Calculated properties

Si, Cl–S complex (Cl_i–S_Si), total magnetic moment 0 μB for q = +1 and 1 μB for q = 0
functional: DD-r2SCAN
remark: it has rearranged away from the named sites; one vibration describes it poorly; other motions may carry the capture; from an extrapolated curve; such barriers missed their lab check, and real ones can be far lower
activation barrier for capture of a hole at charge 0, Marcus model: 0.19 eV

gaseous As(SiH3)2, name: bis(silyl)arsenic
functional: binary-encounter-Bethe (BEB) theory on Hartree-Fock orbitals with an ωB97M-V threshold
remark: not checked against measurements
electron-impact total ionization cross section (TICS) at 70 eV: 12.8 Å²
electron-impact total ionization cross section (TICS) at 100 eV: 11.7 Å²
electron-impact total ionization cross section (TICS) at 200 eV: 8.51 Å²
electron-impact total ionization cross section (TICS) at 500 eV: 4.66 Å²
electron-impact total ionization cross section (TICS) at 1000 eV: 2.74 Å²

N at the symmetric [1-100] tilt grain boundary with (11-22) boundary plane in hcp Ru, one segregated atom for every 0.95 nm² of boundary
functional: RPBE
remark: only its sign in r2SCAN was checked against measurements
Rice-Wang strengthening energy per solute atom (positive = strengthening, negative = embrittling), solute in its most stable site on either fracture surface: -2.13 eV

amorphous-phase TiO2, one He atom
functional: rev-vdW-DF2 on r2SCAN+rVV10 geometries
remark: not checked against measurements; a learned potential made the glass
solution energy E_sol at the lowest-energy site (gas-phase reference, negative = bound, median over 5 simulation cells): 0.16 eV

monoclinic ZrO2 (P21/c), Tc on Zr's site, in its lowest form at each charge
functional: DD-r2SCAN
remark: the supercell may bias an open shell's anisotropy; not checked against measurements
dΔE_f/dε for (001) in-plane biaxial strain (positive in tension), q = -1, ε_F = 0 at the VBM: 16 meV/%
slope of defect formation energy vs. tensile strain, uniaxial stress along [100], charge -1, Fermi level at the valence band edge: -60 meV/%

aqueous conversion of [MoO2(C6H4O2)(OH)(H2O)]⁻ (distorted octahedral, singlet, ligand bound by 2 phenolic O) to [MoO2(C6H4O2)(OH)]⁻ (square pyramidal, singlet, ligand bound by 2 phenolic O), balanced by liquid water; ligand, in any protonation state: catecholate
functional: r2SCAN-D4/SMD//B3LYP-D4 with no outer waters
remark: not checked against measurements
change in standard Gibbs free energy at 25 °C: -6.3 kJ mol⁻¹

Rh(CO)3⁺ + CO + 2e⁻ channel in electron ionization of gas-phase Rh(CO)4
functional: B2GP-PLYP-D3(BJ)//ωB97X-D3(BJ)
remark: not checked against measurements
thermodynamic threshold energy at 0 K: 8.67 eV

reaction TaOCl(g) + e⁻ → TaO⁺(g) + Cl(g) + 2e⁻
functional: ωB97M-V//ωB97X-D3(BJ)
remark: not checked against measurements; a ground state's spin is unsure; spin-contaminated; lacks the spin-orbit correction
thermodynamic threshold energy at 0 K: 12.53 eV

second intermediate in the aqueous cleavage of the Ge-O bond of Ge(OH)3-OSiH3 (a cluster model of SiGe's oxide) by H3PO4, 3 further explicit waters, etchant at 1 mol/L, associative path; at this point: adduct
functional: ωB97M-V/SMD//B3LYP-D4
Wiberg bond index of the Ge–O bond to the leaving group: 0.37
IAO partial charge of the central Ge: 1.74 e
leaving O atom charge (IAO): -0.84 e

gas-phase dissociative electron attachment e⁻ + HfCl4(NHMe2) → HfCl3(NHMe2)⁻ + Cl
functional: ωB97M-V//ωB97X-D3(BJ)
remark: not checked against measurements
thermodynamic threshold energy at 0 K: 4.37 eV

pristine β-Si3N4(0001), band of the rock of CH3 bonded to C (mixed with the rock of CH3 bonded to N; rock of CH2 bonded to C and N; the highest in wavenumber of 4 such; 2 modes per cell) at the reacting site after the step Hf(NEtMe)4 → Hf(NEtMe)3* + NEtMe*, 1.5 nm² surface cell
functional: r2SCAN+rVV10
remark: the product may have lower forms
contribution of the assigned motion to the band: 24 %

amorphous phase of In-Ga-Zn-O with 5:1:3 cation stoichiometry, O atom (bonded to 3 In and 1 Zn; 3.23 Å from the defect) at an O vacancy (charge 0; the missing O was bonded to 2 In and 1 Zn; nearest metals In at 1.4 Å, In at 2.1 Å, Zn at 2.2 Å, In at 3.2 Å and Zn at 3.3 Å)
functional: DFT-r2SCAN
remark: such values missed their lab check; a learned potential made the glass
oxygen-17 quadrupolar coupling C_Q: -2.19 MHz
EFG asymmetry parameter η: 0.82

isolated GaN(10-10) slab of 6 cation planes built from the P6_3mc wurtzite phase, double-sided adsorption, 5 H2O per side per (2×1) cell of 33 Å²
functional: r2SCAN on r2SCAN+rVV10 geometries
remark: not checked against measurements; some molecules are loosely bound and turn easily; sensitive to the arrangement of H
abs(E_vac(top face) − E_vac(bottom face)): 0.02 eV

Cu, substitutional Sb
functional: RPBE
remark: the same calculation in PBEsol missed its lab check
defect relaxation volume: 12.2 Å³
slope of the defect formation energy versus biaxial strain in the (111) plane (tensile positive): -124 meV/%
strain coefficient of the formation energy for uniaxial stress along [100], tension positive: -18 meV/%

gas-phase dissociative ionization e⁻ + SnMe3(NH2) → SnMe2(NH2)⁺ + CH3 + 2 e⁻
functional: r2SCAN-D4//ωB97X-D3(BJ)
remark: not checked against measurements
thermodynamic threshold energy at 0 K: 8.83 eV

perovskite SrTiO3 with 4 Ca for Sr in 8 formula units, one quasi-random cell, (001) film at +2% biaxial strain, space group Pm
functional: DD-PBE0 on r2SCAN+rVV10 geometries
remark: not checked against measurements; for one orientation of the dopants
calculated bandgap: 3.90 eV

amorphous Ga-Zn mixed oxide with a molar Ga-to-Zn ratio of 5:1, Zn atom (bonded to 4 O; 2.38 Å from the defect) at an O vacancy (charge +2; the missing O was bonded to 2 Ga and 1 Zn; nearest metals Ga at 2.0 Å, Zn at 2.4 Å, Ga at 2.9 Å, Ga at 3.0 Å and Ga at 3.1 Å)
functional: HSE06 on r2SCAN geometries
remark: such values missed their lab check; a learned potential made the glass; includes a lasting rearrangement of the glass
zinc-67 quadrupolar coupling C_Q: 33.0 MHz

gas-phase ion-pair formation e⁻ + GeCl4(NMe3) → GeCl4⁻ + NMe3⁺ + e⁻
functional: B2GP-PLYP-D3(BJ)//ωB97X-D3(BJ)
remark: not checked against measurements
thermodynamic threshold energy at 0 K: 6.15 eV

Σ53 (720)[001] symmetric tilt grain boundary in fcc Ir
functional: DFT-r2SCAN
remark: this method missed its lab check
GB energy: 1.99 J/m²
area-normalized excess volume: 0.43 Å

SF4 adsorption complex on OH-covered amorphous Al2O3, with 7.2 OH groups/nm², 0.90 intact molecules per nm²
functional: ωB97M-V//r2SCAN+rVV10
remark: not checked against measurements; partly dissociated, with a bond stretched by over 18%; one small patch, and a learned potential made the glass; the surface is metastable, as it has a lower form; at best metastable, as a reacted form is lower in r2SCAN+rVV10
E_slab+ads − E_slab − E_ads,free: -0.91 eV

hexagonal AlN (P6_3mc), (10-10) cleavage through a layer of substitutional P on N sites, wurtzite, 1.62 P atoms/nm² (1 per 4 primitive surface cells), charge-neutral supercell, cleaved across an interlayer spacing of 1.79 Å, both faces terminated by Al and N, P at the relaxed surface after cleavage
functional: DFT-r2SCAN
q_Bader(P): -2.12 e
shortest phosphorus-aluminum distance: 2.228 Å
P height above the topmost host atom: 0.87 Å

amorphous In-Ga oxide (In:Ga = 3:1), In atom (bonded to 6 O at 2.11 to 2.21 Å), defect-free, quenched sample 2
functional: r2SCAN with semicore states
remark: such values missed their lab check, which had only other elements; a learned potential made the glass
QCC C_Q for In-115: 84 MHz

amorphous SiOCN with 11% H (modelled as Si40O40N18C10H14), reaction Si-C + H2O → Si-OH + H-C of one molecule with one Si-C bond, at one 1.88 Å bond picked as typical, with the attacked Si bonded to 2 O, 1 N and 1 C, and the leaving C to 2 H and 2 Si at angles of 106°, 106° and 129° to the bond
functional: r2SCAN on r2SCAN+rVV10 geometries
remark: barely checked against measurements; the glass is a bond-switching model; probably about 0.2 eV too low, to judge by coupled cluster on molecules
energy of the activated complex relative to the free gas and the bare glass: 1.87 eV
activation barrier ΔE‡ referenced to the molecule's most stable precursor state at the bond: 2.09 eV

gas-phase dissociative ionization e⁻ + WO2(NEtMe)2 → WO(NEtMe)2⁺ + O + 2 e⁻
functional: B2GP-PLYP-D3(BJ)//ωB97X-D3(BJ)
remark: not checked against measurements
thermodynamic threshold energy at 0 K: 13.47 eV